[r2SCAN] orthorhombic NiSi, B interstitial migration: migration barrier (along [1 0 0]) = 0.94 eV, upper bound on the migration barrier (within the (0 0 1) plane) = 1.08 eV, upper bound on the migration barrier (in all three dimensions) = 1.09 eV
[r2SCAN with HSE06 band edges] Al4Sc2Sr6O15 (C2), Mg-on-Al substitution, 4c lattice site at (0.19, 0.04, 0.76) in reduced coordinates (remark: further charges may be stable): transition level above valence band (0/-1) = 1.39 eV, transition level below conduction band (0/-1) = 4.39 eV
[r2SCAN+rVV10] (101)-oriented Sn2SrSe3 surface (Immm), SnSe-terminated, with SrSe beneath, from the bulk band edges: electron affinity = 3.4 eV
[r2SCAN+rVV10 with HSE06 band edges] ordered Mg0.5Hg0.5Se (P3m1), F-on-Se substitution, Wyckoff 1b, x = 1/3, y = 2/3, z = 0.11, at the chemical potential limit most favourable to the defect (remark: further charges may be stable): formation energy with Fermi level in mid gap = 1.37 eV
[r2SCAN] Al3Ni2Nd (P6/mmm), neutral Al monovacancy, Al-rich: unrelaxed formation energy = 2.55 eV, change of net moment without 4f moments = 0.0 μB
[r2SCAN+rVV10 with HSE06 band edges] Cs3AsS4 (Pnma), Ba on Cs's site, site 8d at 0.04 0.54 0.3, in the growth that favours it most (remark: further charges may be stable): formation energy with Fermi level in mid gap = 0.34 eV
[r2SCAN with HSE06 band edges] SbO2F (Cc), C-on-O substitution, position 4a, x/a = 0.24, y/b = 0.38, z/c = 0.26 (remark: further charges may be stable): unpaired electrons (charge +4) = 0.00, unpaired electrons (charge +2) = 0.00, unpaired electrons (charge 0) = 0.00, unpaired electrons (charge -1) = 1, unpaired electrons (charge -2) = 0.00
[HSE06] Ge3TeSe2 (P3m1), As-on-Ge substitution, 1b site (1/3, 2/3, 0.32): transition level above valence band (+1/0) = 0.69 eV, transition level below conduction band (+1/0) = 0.00 eV
[r2SCAN with HSE06 band edges] half-Heusler ScNiSb (F-43m), C on Sb's site, in the growth that favours it most: formation energy with Fermi level at valence band top (charge +1) = 4.37 eV, formation energy with Fermi level at valence band top (charge 0) = 3.94 eV, formation energy with Fermi level at valence band top (charge -1) = 3.96 eV
[r2SCAN with HSE06 band edges] double perovskite MgLa2GeO6, H interstitial defect, at the chemical potential limit most favorable to the defect: formation energy with Fermi level at valence band top (charge +1) = -1.18 eV, formation energy with Fermi level at valence band top (charge -1) = 6.97 eV
[r2SCAN+rVV10] PdGeTe4 (P2/m): states at Fermi level with spin-orbit coupling = 0.43 per eV per atom
[HSE06] β-HfMo2O8 (C2/c), (11-1) surface, ending in 2 O over O, from the bulk band edges: ionization potential = 9.4 eV
[r2SCAN] zinc-blende InP (F-43m), vacancy of In next to a vacancy of P (remark: v_In(0) can rearrange into a lower defect; the host may rearrange around v_In(0); v_In can rearrange into a lower defect): binding energy (positive if they attract) (v_In(0) + v_P(+1) → v_In–v_P(+1)) = 1.87 eV
[r2SCAN+rVV10] ZnMn2Te4 (Fd-3m): states at Fermi level with spin-orbit coupling = 0.40 per eV per atom
[r2SCAN with HSE06 band edges] SrBe3O4 (P-62c), O vacancy, site 2d at 2/3 1/3 0.25 (remark: further charges may be stable): zero phonon line (hole capture at charge +1) = 3.33 eV, relaxation energy (hole capture at charge +1) = 1.44 eV, mean phonon energy (hole capture at charge +1) = 82 meV, lower bound on the Huang Rhys factor (hole capture at charge +1) = 17.5, classical barrier to nonradiative capture (hole capture at charge +1) = 0.62 eV, emission peak if radiative (hole capture at charge +1) = 1.88 eV
[r2SCAN] (010)-oriented double perovskite IrInSr2O6 surface, O-terminated, with O beneath, from the bulk band edges: ionization potential = 5.0 eV